Computed values

According to DFT-HSE06, the (010) surface of CsCNSe [Pnma] (9.5 Å film) has an IP of 5.80 eV.
At the DFT-r2SCAN level, a thallium substitutional on cadmium in a sheet of CdBr2 (1 in 12) shows an IP of 6.38 eV.
According to r2SCAN+D3(BJ), a zirconium substitutional on scandium in a sheet of ScSe2 (1 in 12) has an IP of 5.82 eV.
According to r2SCAN+rVV10, the (100) facet of BeCN2 [I-4m2] (14.8 Å film) has an IP of 6.31 eV.
At the PBEsol+D3 level, a (10-10) film of Li3LaAs2 (about 11 Å thick) shows an IP of 3.87 eV.
At the TASK level, a 2D form of ordered WSe0.5Te1.5 [P2/m] (2 layers) shows an IP of 4.39 eV.
According to DFT-PBEsol, the (11-20) surface of Ge3SeTe2 [P3m1] (10.2 Å film) has an IP of 4.71 eV.
At the HISS level, the (100) surface of Cd4MnS4Se [I-4] (13.8 Å film) shows an IP of 6.51 eV.
According to DFT-HSE06, the (100) facet of BiMgS2Br [C2/m] (18.9 Å film) has an IP of 5.78 eV.
At the SG4 level, a 2D form of GaIn2TeSe2 [Cm] (2 layers) (remark: doubtful) shows an IP of 4.98 eV.
According to SOGGA, a sheet of PtTeCl2 has an IP of 6.73 eV.
According to DFT-PBEsol, the (001) facet of HfLi2Na2O4 [C2/m] (12.2 Å film) has an IP of 4.23 eV.
At the DFT-r2SCAN level, the (010) facet of Sn3GeSi2 [Cm] (8.5 Å film, hydrogen-capped) shows an IP of 4.66 eV.
According to DFT-HSE06, the (110) surface of Cs2LiFeCl6 [Fm-3m] (10.6 Å film) (remark: not the ground state) has an IP of 7.53 eV.
At the AM05 level, the (100) facet of SnCd3Se4 [I-42m] (9.4 Å film) shows an IP of 5.10 eV.
According to SG4, the (100) facet of Sr2Ba2P2O [I4/mmm] (9.6 Å film) has an IP of 2.15 eV.
According to DFT-r2SCAN, the (11-20) surface of MgSn2As2 [R-3m] (6.1 Å film) has an IP of 4.45 eV.
According to r2SCAN+D3(BJ), a 2D form of ordered Zr0.75Ti0.25Se2 [R-3m] (1 layer) has an IP of 5.81 eV.
According to MGGAC, the (010) facet of AlGa2AsSe3 [Cm] (9.7 Å film) (remark: doubtful: the cell's symmetry or starting geometry may have kept it from a lower structure) has an IP of 5.83 eV.
According to DFT-r2SCAN, the (11-20) facet of ordered Ga0.2Al0.8As0.2Sb0.8 [R3m] (4.3 Å film) has an IP of 5.43 eV.
According to DFT-HSE06, the (110) facet of CuNaC2 [P4/mmm] (10.5 Å film) has an IP of 6.02 eV.
According to N12-SX, the (10-11) facet of SrO [P63/mmc] (9.0 Å film) has an IP of 5.08 eV.
At the r2SCAN+D3(BJ) level, the (100) facet of SnMg3Se4 [I-42m] (15.4 Å film) shows an IP of 5.48 eV.
According to DFT-r2SCAN, the (11-20) facet of ordered Mg0.5Cd0.25Zn0.25Te [R3m] (6.7 Å film) has an IP of 5.71 eV.